Computed values

Q: What does HSE06 give for a (010)-oriented surface of Ga4N3As (space group #8) (5.0 Å film) (remark: doubtful: it includes the strain energy of another functional's geometry)?
A: The specific surface energy is 0.82 J/m^2.

Q: What does PBEsol give for a (110)-oriented surface of gold tin indium selenide (AuSnInSe3) (space group #63) (11.5 Å film)?
A: The conduction band minimum below the vacuum level is 4.80 eV.

Task: estimate the SOGGA result for ZrNbSe2Te2 (space group #10).
Answer: D(E) averaged from about 0.4 eV below to about 0.4 eV above E_F 0.550 states/eV per atom

Task: estimate the SevenNet-0 (machine-learned potential) result for Hf2Ta6Si3Ge (space group #5).
Answer: transverse acoustic velocity v_T in polycrystalline form 1.978 km/s and Θ_D (elastic) 258.3 K

Task: estimate the HSE06 result for titanium manganese telluride (TiMnTe4) (space group #164).
Answer: maximum atom-resolved spin moment 3.962 Bohr magnetons

Task: estimate the r2SCAN+rVV10 result for the (100) surface of YTiGe (space group I4/mmm) (4.0 Å film).
Answer: work function φ 3.40 eV

Q: What does r2SCAN+SOC give for the (11-20) surface of ScAuIn (space group P-6m2) (4.7 Å film)?
A: The work function φ is 4.13 eV.

Task: estimate the r2SCAN+D3(BJ)-ATM result for a (001)-oriented surface of vanadium titanium oxide (V2TiO5) (space group #63) (9.7 Å film).
Answer: ionization potential (IP) 3.83 eV

Task: estimate the r²SCAN result for intermetallic La2Ni3Ga2 (space group #11).
Answer: unit cell dimension a 4.105 Å, b 7.028 Å and lattice constant c 9.242 Å

Q: What does r²SCAN give for a substitutional germanium impurity at the boron site (GeB) in potassium metaborate (space group #167) (1 in 12)?
A: The net μ_spin per cell is 1 Bohr magnetons and the maximum atom-resolved spin moment is 0.183 Bohr magnetons.

Q: What does HSE06 give for Ba substituting for Rb in RbMg4Bi3 (space group P4/mmm) (1 in 4)?
A: The calculated largest spacing between adjacent energy levels near the Fermi level is 0.693 eV and the calculated ε(lowest unoccupied) − ε(highest occupied) is 0.000 eV.

Task: estimate the PBEsol result for Zr2RhNiCu2In2 (space group #115).
Answer: D(E) averaged from about 0.4 eV below to about 0.4 eV above E_F 0.574 states/eV per atom